DFT results

At the harmonic transition-state theory on RPBE//rev-vdW-DF2 level, the reaction Ru(PhEt)(chd)* → Ru(PhEt)* + chd* on Ru(0001) precovered with 3.8 NH per nm² (1.59 nm² cell, PhEt: ethylbenzene, chd: 1,3-cyclohexadiene) (remark: the path may rise further; only an estimate, as no saddle converged; may be too fast, as any rise to the separated fragments isn't counted) shows a log10(reaction probability per collision from the gas) at 300 °C, site blocking by the layer ignored of -29.7. According to harmonic transition-state theory on rev-vdW-DF2, the elementary step Rh(MeNC(Me)NMe)(CO)2* → Rh(CH3NC(CH3)NCH2)(CO)2* + H* on an Si-precovered (10.2 nm⁻²) Rh(111) slab (1.57 nm² cell, Me-amd: N,N'-dimethylacetamidinate) (remark: this method missed its lab check on clean surfaces' barriers; may be too fast, as any rise to the separated fragments isn't counted) has a log10 of the probability of reaction per surface impingement from the gas at 300 °C of 0.0.